Calculated properties

When a free-standing 0.37 nm thick (111) film of TiN (Fm-3m) (3 atomic layers, both faces Ti-terminated, 300 K, current along [1-21]) is calculated with r2SCAN meta-GGA (remark: not checked against measurements; magnetic here, unlike the bulk, perhaps spuriously), the Sharvin conductance per width GSh/W at a Fermi-level offset of -0.2 eV is 3.16 G₀/nm, the Sharvin conductance per width GSh/W at a Fermi-level offset of -0.1 eV is 5.22 G₀/nm, the Sharvin conductance per width GSh/W at a Fermi-level offset of +0.1 eV is 5.14 G₀/nm and the Sharvin conductance per width GSh/W at a Fermi-level offset of +0.2 eV is 5.74 G₀/nm. We ran r2SCAN meta-GGA on an In atom (neighbours O at 2.10, 2.14, 2.19 and 2.37 Å; nearest metal In at 3.06 Å; 2.04 Å from the defect) with the most spin in its sphere at an O vacancy (charge +1; the missing O was bonded to 3 In; nearest metals In at 2.0 Å, In at 2.3 Å, In at 2.4 Å, Ga at 3.3 Å and Ga at 3.7 Å) in low-density amorphous structure of InGaZnO4 at 4.75 grams per cubic centimetre (remark: a learned potential made the glass; this form is never the stable one in HSE06) and found that its s-like net spin within the atom's PAW radius is 0.123 electrons, its α minus β p-electron population in the atom's PAW sphere is 0.059 electrons and its d component of the site-projected spin magnetisation (PAW sphere) is 0.006 electrons.